crystal & symmetry & system & functional & mean NN distance [Å] & out-of-plane distance between the outermost atoms [Å] & lattice parameter along the a axis [Å] & length of lattice vector b [Å] \\
\hline
WCTe & Cmc21 & sheet, 1 layer & PBE+D3(BJ) & 2.318 & 6.091 & 2.969 & 5.164 \\